Crystal, Symmetry, Theory, DOS near EF (about ±0.4 eV) [states/eV per atom], Spin polarization around the Fermi energy [%], Largest single-site spin moment (m_max) [Bohr magnetons]
Nb3VO8, P2/m, DFT (PBE), 0.493, 34.94, 1.836